{"compound": "NbRh5", "space_group": "Cmmm", "method": "r²SCAN", "computed bandgap [eV]": 0.00}
{"compound": "SnPbS2", "space_group": "Pmc2_1", "method": "HSE06", "computed bandgap [eV]": 1.18, "measured": "SnPbS2 (Pnma): optical gap 1.05 eV"}